PBEsol run on Ti₂N₂O [No. 36] (remark: without LO-TO splitting) finished: top optical phonon = 871 cm⁻¹